First-principles data

Within r2SCAN, Ca2MnRh4Sb3 in P-4m2 is found to have a magnetic moment per atom of 0.00 μB/atom.